Calculations on CaPdSn₄ (P2₁/m, no. 11) with DFT-r2SCAN yield a shortest Pd–Sn bond length of 2.69 Å, a distance between nearest tin atoms of 3.10 Å and a shortest Ca–Sn bond length of 3.28 Å.

Calculations on La₂MgSiO₆ (R-3, no. 148) with DFT-r2SCAN yield a shortest Si–O bond length of 1.80 Å, a shortest Mg–O bond length of 2.03 Å and a shortest La–O bond length of 2.51 Å.